c-Si, (Ge<sub>Si</sub> + N<sub>i</sub>) complex, charge 0, spin 1/2, about Cs symmetry, nucleus: Si with 1 N at 1.76 Å, 2 Si at 2.33 Å and 1 Ge at 2.49 Å, 3.0 Å from the atom with the most spin; PBEsol on HSE06 geometries; Voronoi atomic spin population ρ: 0.016 electrons